Formula; System; Functional; Remark; Result
bare W(110); "reaction HfCp(NMe2)3 → C11H22HfN3* + H* (by C-H scission; HfCp(NMe2)3 = (cyclopentadienyl)tris(dimethylamido)hafnium) at a full inhibitor layer of acetylacetone (enol) (bound by Hacac → C5H7O2* + ½ H2; 2.7 per nm²), 1.48 nm² cell"; r²SCAN+rVV10; -; "reacting C–H bond distance at the saddle point 1.93 Å; reacting H–W bond distance at the saddle point 1.90 Å; reacting C–W bond distance at the saddle point 3.53 Å"
RhCl(PF3) adsorbed on Si-terminated MnP-type RhSi(011) (axes b < a < c); -; rev-vdW-DF2; -; "d(Rh_ads–Si_surf), shortest 2.27 Å; shortest Rh(adsorbate)–Rh(surface) bond length 2.68 Å; d(Cl_ads–Rh_surf), shortest 2.67 Å; Rh-Cl bond length of the adsorbed species 2.37 Å; Rh-P bond length of the adsorbed species 2.17 Å; F-P bond length of the adsorbed species 1.58 Å"
Pd-site vacancy at the Si-terminated surface of the MnP-type PdSi(001) slab; bulk-terminated, minimum-surface-energy termination; r2SCAN; "not checked against measurements; its lowest form is Si vacancy plus Pd vacancy plus Si adatom; a lower form of the defect may exist; may depend on the cell's size; this ideal face wouldn't be stable in equilibrium"; ΔEf^eff vs. stoichiometric bulk at 300 °C -1.58 eV
a Ge dangling bond (backed by three O) near the interface of GeO2 on Ge(001); 3.7 Å into the amorphous GeO2 from interface 2, total charge 0, reaction: Ge• + HCl → Ge-Cl + H; LC-ωPBE; "one path at one site in one model; the released atom ends up bonded, not free; an end point may not be fully relaxed; not checked against measurements"; reaction energy at infinite separation of reactants and products 0.91 eV
I41/amd TiO2 (anatase) as a freestanding (101) slab 4 cation layers thick; 2 by 1 cell, each surface having taken up 1 H2O for every 39 Å²; LDA on r²SCAN+rVV10 geometries; the same calculation in r2SCAN+rVV10 missed its lab check; "surface energy σ (mean of both faces, relative to the crystal and free H2O at 0 K) 0.31 J/m2; average adsorption energy E_ads per H2O molecule, referenced to the clean slab (negative if favourable) -1.142 eV"
(0001) face of beta-Si3N4 carrying 6.0 NH2 sites and 6.0 NH sites per nm²; band of the antisymmetric N-H stretch of weakly hydrogen-bonded NH2 bonded to Si (5 modes per cell) at the reacting site after the step N-H* + MoCl5 → N-MoCl4* + HCl, 1.5 nm² surface cell; rev-vdW-DF2; "not checked against measurements; the product may have lower forms"; infrared intensity I⊥ (per cell, field perpendicular to the surface plane) 21 km/mol
Rh_4 on low-temperature (α) cristobalite SiO2(101), 4.9 Cl·nm⁻²; lowest in energy among the heaped or upright isomers; r²SCAN+rVV10; -; "minimum Rh–Rh distance within the cluster 2.40 Å; d_min(Si_surf) 2.38 Å; overall charge state of the cluster from Bader charge analysis 0.05 e; Hirshfeld net spin population N↑ − N↓ of the cluster 0.0 μB; adhesion energy relative to the free cluster frozen in its supported geometry (positive = bound) 2.08 eV"
reaction N(CH3)2* + NH3* → HN(CH3)2* + NH2* on the Hf/N-terminated HfN(100) surface; -; r²SCAN+rVV10//rev-vdW-DF2; "not checked against measurements; the program warned about an electronic state"; reaction energy for separately adsorbed reactants and products -0.01 eV